rutile TiO2 with 1 Al for Ti and 1 interstitial H in 8 formula units, lowest arrangement found, (110) film at -2% biaxial strain, space group P1, the ideal rutile cell's axes a ≤ b by r²SCAN+rVV10 (remark: this method missed its lab check; the cell is polar, so this may be a frozen ferroelectric's response; r2SCAN+rVV10 missed a lab check of how strain shifts anatase's soft mode; undoped rutile TiO2 comes out much too soft) -> soft phonon frequency for polarization along a 163 cm^-1, wavenumber of the soft transverse optical phonon polarised along b 86 cm^-1, soft TO mode frequency for E ∥ c 178 cm^-1, Δε_soft/ε_ion along a 0.14, relative weight of the soft mode in the phonon part of the permittivity (E ∥ b) 0.10, relative weight of the soft mode in the phonon part of the permittivity (E ∥ c) 0.11
8-formula-unit anatase TiO₂ supercell with 4 Te substituted for Ti, one SQS supercell relaxed to zero stress, P1 symmetry, parent anatase axes, a ≤ b by DFT (LDA) (remark: the same calculation in r2SCAN+rVV10 missed its lab check; the anatase cell is partly reconstructed; functionals give different forms of the anatase cell; the cell is polar, so this may be a frozen ferroelectric's response) -> soft phonon frequency for polarization along a 78 cm^-1, wavenumber of the soft transverse optical phonon polarised along b 107 cm^-1, soft TO mode frequency for E ∥ c 107 cm^-1, Δε_soft/ε_ion along a 0.13, relative weight of the soft mode in the phonon part of the permittivity (E ∥ b) 0.17, relative weight of the soft mode in the phonon part of the permittivity (E ∥ c) 0.20
rutile TiO₂ with 2 Ti replaced by Y and 1 oxygen vacancy in a supercell of 8 formula units, film orientation: (101), in-plane lattice: clamped to IrO₂, space group: P1, configuration: lowest in energy found, axes: ideal rutile cell by DFT (LDA) (remark: the same calculation in r2SCAN+rVV10 missed its lab check; the rutile cell is partly reconstructed; the cell is polar, so this may be a frozen ferroelectric's response; r2SCAN+rVV10 missed a lab check of how strain shifts anatase's soft mode; undoped rutile TiO2 comes out much too soft) -> soft phonon frequency for polarization along a 92 cm^-1, wavenumber of the soft transverse optical phonon polarised along b 92 cm^-1, soft TO mode frequency for E ∥ c 92 cm^-1, Δε_soft/ε_ion along a 0.10, relative weight of the soft mode in the phonon part of the permittivity (E ∥ b) 0.08, relative weight of the soft mode in the phonon part of the permittivity (E ∥ c) 0.30
layered Ruddlesden-Popper perovskite Ca₃Sn₂O₇, Cmc2_1, fully optimized at zero pressure, axes referred to the Ruddlesden-Popper aristotype, a ≤ b by r²SCAN+rVV10 (remark: this method missed its lab check) -> soft phonon frequency for polarization along a 185 cm^-1, wavenumber of the soft transverse optical phonon polarised along b 185 cm^-1, soft TO mode frequency for E ∥ c 158 cm^-1, Δε_soft/ε_ion along a 0.14, relative weight of the soft mode in the phonon part of the permittivity (E ∥ b) 0.14, relative weight of the soft mode in the phonon part of the permittivity (E ∥ c) 0.13
SrTiO₃ (perovskite, 8 f.u.) with N-for-O substitution (×2) and O vacancy (×1), zero-stress geometry in P1, lowest-energy atomic arrangement found, axes chosen so that apc ≤ bpc ≤ cpc by DFT-PBEsol (remark: the same calculation in r2SCAN+rVV10 missed its lab check; functionals disagree on whether it's polar; the cell is polar, so this may be a frozen ferroelectric's response; omits the quantum motion that keeps real SrTiO3 non-polar) -> soft phonon frequency for polarization along a 89 cm^-1, wavenumber of the soft transverse optical phonon polarised along b 64 cm^-1, soft TO mode frequency for E ∥ c 132 cm^-1, Δε_soft/ε_ion along a 0.12, relative weight of the soft mode in the phonon part of the permittivity (E ∥ b) 0.64, relative weight of the soft mode in the phonon part of the permittivity (E ∥ c) 0.32
rutile TiO₂ with 1 Ti replaced by Be and 1 oxygen vacancy in a supercell of 8 formula units, lowest-energy arrangement identified, zero stress, space group P1, ideal rutile cell setting with a ≤ b by r²SCAN+rVV10 (remark: this method missed its lab check; the cell is polar, so this may be a frozen ferroelectric's response; undoped rutile TiO2 comes out much too soft) -> soft phonon frequency for polarization along a 106 cm^-1, wavenumber of the soft transverse optical phonon polarised along b 106 cm^-1, soft TO mode frequency for E ∥ c 154 cm^-1, Δε_soft/ε_ion along a 0.15, relative weight of the soft mode in the phonon part of the permittivity (E ∥ b) 0.11, relative weight of the soft mode in the phonon part of the permittivity (E ∥ c) 0.37
perovskite CaTiO₃:Al,Ta (1 Al_Ti + 1 Ta_Ti per 8 f.u.), stress-free P1̄ structure, most stable ordering found, pseudocubic frame with a ≤ b ≤ c by r²SCAN+rVV10 (remark: this method missed its lab check) -> soft phonon frequency for polarization along a 82 cm^-1, wavenumber of the soft transverse optical phonon polarised along b 82 cm^-1, soft TO mode frequency for E ∥ c 77 cm^-1, Δε_soft/ε_ion along a 0.23, relative weight of the soft mode in the phonon part of the permittivity (E ∥ b) 0.54, relative weight of the soft mode in the phonon part of the permittivity (E ∥ c) 0.60
Ruddlesden-Popper Sr3Ti2O7 with 2 Pb for Sr in 2 formula units, lowest arrangement found, stress-free, space group P-1, the ideal Ruddlesden-Popper cell's axes a ≤ b by r²SCAN+rVV10 (remark: this method missed its lab check) -> soft phonon frequency for polarization along a 117 cm^-1, wavenumber of the soft transverse optical phonon polarised along b 147 cm^-1, soft TO mode frequency for E ∥ c 72 cm^-1, Δε_soft/ε_ion along a 0.63, relative weight of the soft mode in the phonon part of the permittivity (E ∥ b) 0.41, relative weight of the soft mode in the phonon part of the permittivity (E ∥ c) 0.25
layered Ruddlesden-Popper perovskite Sr₄Zr₃O₁₀, fully relaxed, space group P21/c, axes of the ideal Ruddlesden-Popper cell with a ≤ b by r²SCAN+rVV10 (remark: this method missed its lab check; the Ruddlesden-Popper cell can't hold tilts that may lower it) -> soft phonon frequency for polarization along a 120 cm^-1, wavenumber of the soft transverse optical phonon polarised along b 120 cm^-1, soft TO mode frequency for E ∥ c 153 cm^-1, Δε_soft/ε_ion along a 0.18, relative weight of the soft mode in the phonon part of the permittivity (E ∥ b) 0.18, relative weight of the soft mode in the phonon part of the permittivity (E ∥ c) 0.20
NaTaO₃ in its perovskite form, (001) film, biaxial ε∥ = 0%, SG Pnma, pc axes a ≤ b by DFT-PBEsol (remark: the same calculation in r2SCAN+rVV10 missed its lab check; r2SCAN+rVV10 missed a lab check of how strain shifts anatase's soft mode; the soft mode is very sensitive to the pseudopotentials) -> soft phonon frequency for polarization along a 101 cm^-1, wavenumber of the soft transverse optical phonon polarised along b 82 cm^-1, soft TO mode frequency for E ∥ c 82 cm^-1, Δε_soft/ε_ion along a 0.93, relative weight of the soft mode in the phonon part of the permittivity (E ∥ b) 0.58, relative weight of the soft mode in the phonon part of the permittivity (E ∥ c) 0.49
perovskite SrTiO3 with 3 Ba for Sr in 4 formula units, lowest arrangement found, (001) film at -1% biaxial strain, space group Pm, pseudocubic axes a ≤ b by r²SCAN+rVV10 (remark: this method missed its lab check; functionals give different space groups; for one orientation of the dopants; the cell is polar, so this may be a frozen ferroelectric's response; r2SCAN+rVV10 missed a lab check of how strain shifts anatase's soft mode; omits the quantum motion that keeps real SrTiO3 non-polar) -> soft phonon frequency for polarization along a 79 cm^-1, wavenumber of the soft transverse optical phonon polarised along b 79 cm^-1, soft TO mode frequency for E ∥ c 93 cm^-1, Δε_soft/ε_ion along a 0.55, relative weight of the soft mode in the phonon part of the permittivity (E ∥ b) 0.55, relative weight of the soft mode in the phonon part of the permittivity (E ∥ c) 0.10
perovskite SrTiO₃:Ba (3 Ba_Sr per 4 f.u.), lowest arrangement found, (001) film clamped to the lattice of LaNiO3, space group P4mm, pseudocubic axes a ≤ b by DFT (LDA) (remark: the same calculation in r2SCAN+rVV10 missed its lab check; for one orientation of the dopants; the cell is polar, so this may be a frozen ferroelectric's response; r2SCAN+rVV10 missed a lab check of how strain shifts anatase's soft mode; omits the quantum motion that keeps real SrTiO3 non-polar) -> soft phonon frequency for polarization along a 188 cm^-1, wavenumber of the soft transverse optical phonon polarised along b 188 cm^-1, soft TO mode frequency for E ∥ c 172 cm^-1, Δε_soft/ε_ion along a 0.12, relative weight of the soft mode in the phonon part of the permittivity (E ∥ b) 0.12, relative weight of the soft mode in the phonon part of the permittivity (E ∥ c) 0.53
TiO₂ anatase, I41/amd film, (001) orientation, biaxial strain of -3%, a ≤ b along the ideal anatase axes by DFT (LDA) (remark: the same calculation in r2SCAN+rVV10 missed its lab check; its symmetry isn't settled; r2SCAN+rVV10 missed a lab check of how strain shifts anatase's soft mode) -> soft phonon frequency for polarization along a 266 cm^-1, wavenumber of the soft transverse optical phonon polarised along b 266 cm^-1, soft TO mode frequency for E ∥ c 344 cm^-1, Δε_soft/ε_ion along a 0.51, relative weight of the soft mode in the phonon part of the permittivity (E ∥ b) 0.51, relative weight of the soft mode in the phonon part of the permittivity (E ∥ c) 1
Ruddlesden-Popper Sr2TiO4 with 1 K for Sr and 1 Ta for Ti in 4 formula units, lowest arrangement found, stress-free, space group Pmm2, the ideal Ruddlesden-Popper cell's axes a ≤ b by DFT (LDA) (remark: the same calculation in r2SCAN+rVV10 missed its lab check) -> soft phonon frequency for polarization along a 80 cm^-1, wavenumber of the soft transverse optical phonon polarised along b 80 cm^-1, soft TO mode frequency for E ∥ c 236 cm^-1, Δε_soft/ε_ion along a 0.18, relative weight of the soft mode in the phonon part of the permittivity (E ∥ b) 0.18, relative weight of the soft mode in the phonon part of the permittivity (E ∥ c) 0.12
8-formula-unit anatase TiO₂ supercell with 1 Zr substituted for Ti, (001) film at +2% biaxial strain, space group P2, the ideal anatase cell's axes a ≤ b by DFT-PBEsol (remark: the same calculation in r2SCAN+rVV10 missed its lab check; the cell is polar, so this may be a frozen ferroelectric's response; r2SCAN+rVV10 missed a lab check of how strain shifts anatase's soft mode) -> soft phonon frequency for polarization along a 211 cm^-1, wavenumber of the soft transverse optical phonon polarised along b 211 cm^-1, soft TO mode frequency for E ∥ c 123 cm^-1, Δε_soft/ε_ion along a 0.14, relative weight of the soft mode in the phonon part of the permittivity (E ∥ b) 0.14, relative weight of the soft mode in the phonon part of the permittivity (E ∥ c) 0.17
anatase TiO2 with 1 Ga for Ti and 1 interstitial H in 8 formula units, lowest arrangement found, stress-free, space group P1, the ideal anatase cell's axes a ≤ b by DFT-PBEsol (remark: the same calculation in r2SCAN+rVV10 missed its lab check) -> soft phonon frequency for polarization along a 141 cm^-1, wavenumber of the soft transverse optical phonon polarised along b 140 cm^-1, soft TO mode frequency for E ∥ c 305 cm^-1, Δε_soft/ε_ion along a 0.13, relative weight of the soft mode in the phonon part of the permittivity (E ∥ b) 0.12, relative weight of the soft mode in the phonon part of the permittivity (E ∥ c) 0.35
rutile-based superlattice of TiO₂ and GeO₂ layered parallel to the (100) plane, 2 and 1 cation planes in turn, stress-free, space group Pnnm, the ideal rutile cell's axes by DFT-PBEsol (remark: the same calculation in r2SCAN+rVV10 missed its lab check; undoped rutile TiO2 comes out much too soft) -> soft phonon frequency for polarization along a 234 cm^-1, wavenumber of the soft transverse optical phonon polarised along b 160 cm^-1, soft TO mode frequency for E ∥ c 102 cm^-1, Δε_soft/ε_ion along a 0.76, relative weight of the soft mode in the phonon part of the permittivity (E ∥ b) 0.13, relative weight of the soft mode in the phonon part of the permittivity (E ∥ c) 0.80
SmScO₃ in its perovskite form, stress-free Pnma crystal, a ≤ b ≤ c along the pseudocubic cell edges by DFT-PBEsol (remark: the same calculation in r2SCAN+rVV10 missed its lab check) -> soft phonon frequency for polarization along a 139 cm^-1, wavenumber of the soft transverse optical phonon polarised along b 167 cm^-1, soft TO mode frequency for E ∥ c 167 cm^-1, Δε_soft/ε_ion along a 0.56, relative weight of the soft mode in the phonon part of the permittivity (E ∥ b) 0.28, relative weight of the soft mode in the phonon part of the permittivity (E ∥ c) 0.28
perovskite SrSnO3, (001) film at +1% biaxial strain, space group Pnma, pseudocubic axes a ≤ b by DFT (LDA) (remark: the same calculation in r2SCAN+rVV10 missed its lab check; r2SCAN+rVV10 missed a lab check of how strain shifts anatase's soft mode) -> soft phonon frequency for polarization along a 154 cm^-1, wavenumber of the soft transverse optical phonon polarised along b 154 cm^-1, soft TO mode frequency for E ∥ c 142 cm^-1, Δε_soft/ε_ion along a 0.13, relative weight of the soft mode in the phonon part of the permittivity (E ∥ b) 0.13, relative weight of the soft mode in the phonon part of the permittivity (E ∥ c) 0.34
Ge-doped rutile TiO₂ (1 Ge replacing Ti in 8 formula units), film orientation: (001), biaxial strain: 0%, space group: C2/m, axes: ideal rutile cell with a ≤ b by DFT (LDA) (remark: the same calculation in r2SCAN+rVV10 missed its lab check; r2SCAN+rVV10 missed a lab check of how strain shifts anatase's soft mode; undoped rutile TiO2 comes out much too soft) -> soft phonon frequency for polarization along a 82 cm^-1, wavenumber of the soft transverse optical phonon polarised along b 82 cm^-1, soft TO mode frequency for E ∥ c 110 cm^-1, Δε_soft/ε_ion along a 0.18, relative weight of the soft mode in the phonon part of the permittivity (E ∥ b) 0.18, relative weight of the soft mode in the phonon part of the permittivity (E ∥ c) 0.40
rutile TiO₂ supercell of 16 formula units containing 1 oxygen vacancy and 2 N substituting for O, lowest-energy config. found, stress = 0, SG Cm, ideal rutile axes, a ≤ b by DFT (LDA) (remark: the same calculation in r2SCAN+rVV10 missed its lab check; the cell is polar, so this may be a frozen ferroelectric's response; undoped rutile TiO2 comes out much too soft) -> soft phonon frequency for polarization along a 57 cm^-1, wavenumber of the soft transverse optical phonon polarised along b 57 cm^-1, soft TO mode frequency for E ∥ c 57 cm^-1, Δε_soft/ε_ion along a 0.20, relative weight of the soft mode in the phonon part of the permittivity (E ∥ b) 0.20, relative weight of the soft mode in the phonon part of the permittivity (E ∥ c) 0.41
MgO/BeO superlattice (rock salt, (111) orientation), 4 and 2 cation planes in turn, stress-free, space group Cm, pseudocubic axes a ≤ b ≤ c by DFT (LDA) (remark: the same calculation in r2SCAN+rVV10 missed its lab check; the rock-salt cell is partly reconstructed; functionals give different space groups) -> soft phonon frequency for polarization along a 60 cm^-1, wavenumber of the soft transverse optical phonon polarised along b 60 cm^-1, soft TO mode frequency for E ∥ c 207 cm^-1, Δε_soft/ε_ion along a 0.12, relative weight of the soft mode in the phonon part of the permittivity (E ∥ b) 0.14, relative weight of the soft mode in the phonon part of the permittivity (E ∥ c) 0.18
perovskite BaTiO3 with 2 Zr for Ti in 8 formula units, one quasi-random cell, stress-free, space group Cm, pseudocubic axes a ≤ b ≤ c by DFT-PBEsol (remark: the same calculation in r2SCAN+rVV10 missed its lab check; the cell is polar, so this may be a frozen ferroelectric's response) -> soft phonon frequency for polarization along a 143 cm^-1, wavenumber of the soft transverse optical phonon polarised along b 143 cm^-1, soft TO mode frequency for E ∥ c 135 cm^-1, Δε_soft/ε_ion along a 0.15, relative weight of the soft mode in the phonon part of the permittivity (E ∥ b) 0.15, relative weight of the soft mode in the phonon part of the permittivity (E ∥ c) 0.11
Si-doped rutile TiO₂ (1 Si replacing Ti in 8 formula units), film orientation: (001), biaxial strain: 0%, space group: C2/m, axes: ideal rutile cell with a ≤ b by DFT (LDA) (remark: the same calculation in r2SCAN+rVV10 missed its lab check; r2SCAN+rVV10 missed a lab check of how strain shifts anatase's soft mode; undoped rutile TiO2 comes out much too soft) -> soft phonon frequency for polarization along a 160 cm^-1, wavenumber of the soft transverse optical phonon polarised along b 160 cm^-1, soft TO mode frequency for E ∥ c 124 cm^-1, Δε_soft/ε_ion along a 0.29, relative weight of the soft mode in the phonon part of the permittivity (E ∥ b) 0.29, relative weight of the soft mode in the phonon part of the permittivity (E ∥ c) 0.40
perovskite SrTiO3 with 7 Zr for Ti in 8 formula units, one quasi-random cell, stress-free, space group P-1, pseudocubic axes a ≤ b ≤ c by DFT (LDA) (remark: the same calculation in r2SCAN+rVV10 missed its lab check; omits the quantum motion that keeps real SrTiO3 non-polar) -> soft phonon frequency for polarization along a 91 cm^-1, wavenumber of the soft transverse optical phonon polarised along b 91 cm^-1, soft TO mode frequency for E ∥ c 96 cm^-1, Δε_soft/ε_ion along a 0.14, relative weight of the soft mode in the phonon part of the permittivity (E ∥ b) 0.25, relative weight of the soft mode in the phonon part of the permittivity (E ∥ c) 0.17
rutile TiO2 with 2 Y for Ti and 1 O vacancy in 8 formula units, lowest arrangement found, (101) film clamped to the lattice of RuO2, space group P1, the ideal rutile cell's axes by r²SCAN+rVV10 (remark: this method missed its lab check; the rutile cell is partly reconstructed; the cell is polar, so this may be a frozen ferroelectric's response; r2SCAN+rVV10 missed a lab check of how strain shifts anatase's soft mode; undoped rutile TiO2 comes out much too soft) -> soft phonon frequency for polarization along a 89 cm^-1, wavenumber of the soft transverse optical phonon polarised along b 89 cm^-1, soft TO mode frequency for E ∥ c 89 cm^-1, Δε_soft/ε_ion along a 0.17, relative weight of the soft mode in the phonon part of the permittivity (E ∥ b) 0.10, relative weight of the soft mode in the phonon part of the permittivity (E ∥ c) 0.32
rutile TiO₂ codoped with 1 Gd_Ti and 1 F_O per 8 f.u., lowest-energy arrangement identified, zero stress, space group P1, ideal rutile cell setting with a ≤ b by DFT (LDA) (remark: the same calculation in r2SCAN+rVV10 missed its lab check; the cell is polar, so this may be a frozen ferroelectric's response; undoped rutile TiO2 comes out much too soft) -> soft phonon frequency for polarization along a 60 cm^-1, wavenumber of the soft transverse optical phonon polarised along b 198 cm^-1, soft TO mode frequency for E ∥ c 177 cm^-1, Δε_soft/ε_ion along a 0.15, relative weight of the soft mode in the phonon part of the permittivity (E ∥ b) 0.24, relative weight of the soft mode in the phonon part of the permittivity (E ∥ c) 0.23
LaScO₃ in its perovskite form, (001) epilayer with -1% biaxial strain, sp. gr. P21/m, pseudocubic a ≤ b by r²SCAN+rVV10 (remark: this method missed its lab check; r2SCAN+rVV10 missed a lab check of how strain shifts anatase's soft mode) -> soft phonon frequency for polarization along a 166 cm^-1, wavenumber of the soft transverse optical phonon polarised along b 146 cm^-1, soft TO mode frequency for E ∥ c 166 cm^-1, Δε_soft/ε_ion along a 0.20, relative weight of the soft mode in the phonon part of the permittivity (E ∥ b) 0.56, relative weight of the soft mode in the phonon part of the permittivity (E ∥ c) 0.36
TiO₂ in the rutile structure with Ti partially replaced by Sc and Ta (2 and 2, respectively, in 8 formula units), lowest arrangement found, stress-free, space group Ima2, the ideal rutile cell's axes a ≤ b by DFT-PBEsol (remark: the same calculation in r2SCAN+rVV10 missed its lab check; functionals disagree on whether it's polar; the cell is polar, so this may be a frozen ferroelectric's response; undoped rutile TiO2 comes out much too soft) -> soft phonon frequency for polarization along a 108 cm^-1, wavenumber of the soft transverse optical phonon polarised along b 108 cm^-1, soft TO mode frequency for E ∥ c 36 cm^-1, Δε_soft/ε_ion along a 0.10, relative weight of the soft mode in the phonon part of the permittivity (E ∥ b) 0.10, relative weight of the soft mode in the phonon part of the permittivity (E ∥ c) 0.93
SrO/BaO superlattice (rock salt, (001) orientation), P4/mmm phase, stress-free 3/1 cation-layer sequence, a ≤ b along the pseudocubic axes by DFT-PBEsol (remark: the same calculation in r2SCAN+rVV10 missed its lab check) -> soft phonon frequency for polarization along a 147 cm^-1, wavenumber of the soft transverse optical phonon polarised along b 147 cm^-1, soft TO mode frequency for E ∥ c 62 cm^-1, Δε_soft/ε_ion along a 0.84, relative weight of the soft mode in the phonon part of the permittivity (E ∥ b) 0.84, relative weight of the soft mode in the phonon part of the permittivity (E ∥ c) 0.93
Ga-doped rutile TiO₂ with 4 Ga replacing Ti and 2 O vacancies per 8 formula units, lowest-energy arrangement identified, zero stress, space group P1, ideal rutile cell setting with a ≤ b by r²SCAN+rVV10 (remark: this method missed its lab check; the rutile cell is probably only metastable; undoped rutile TiO2 comes out much too soft) -> soft phonon frequency for polarization along a 208 cm^-1, wavenumber of the soft transverse optical phonon polarised along b 261 cm^-1, soft TO mode frequency for E ∥ c 367 cm^-1, Δε_soft/ε_ion along a 0.11, relative weight of the soft mode in the phonon part of the permittivity (E ∥ b) 0.25, relative weight of the soft mode in the phonon part of the permittivity (E ∥ c) 0.31
perovskite SrTiO₃:Zr (1 Zr_Ti per 4 f.u.), film orientation: (110), biaxial strain: +2%, SG: P1, axes: pseudocubic, a ≤ b by DFT (LDA) (remark: the same calculation in r2SCAN+rVV10 missed its lab check; for one orientation of the dopants; the cell is polar, so this may be a frozen ferroelectric's response; r2SCAN+rVV10 missed a lab check of how strain shifts anatase's soft mode; omits the quantum motion that keeps real SrTiO3 non-polar) -> soft phonon frequency for polarization along a 51 cm^-1, wavenumber of the soft transverse optical phonon polarised along b 95 cm^-1, soft TO mode frequency for E ∥ c 261 cm^-1, Δε_soft/ε_ion along a 0.30, relative weight of the soft mode in the phonon part of the permittivity (E ∥ b) 0.12, relative weight of the soft mode in the phonon part of the permittivity (E ∥ c) 0.33